DFT (PBEsol) gives a neutral In-site vacancy (VIn) (site 2 of 3) in rhombohedral Ga1 In3 P4 [R3m] (32-atom cell, from the pure elements) (remark: doubtful) a formation enthalpy of 3.88 eV.
DFT (PBEsol) predicts that Sb at the Ti position (SbTi) in monoclinic O6 Sn1 Ti2 [C2] (1 in 8) has an a of 9.945 angstrom, a unit cell dimension b of 5.487 angstrom, a unit-cell parameter c of 6.145 angstrom, an average distance from the dopant site to its 4 nearest neighbors of 1.967 angstrom and a volumetric strain based on volume per atom of -0.702 %.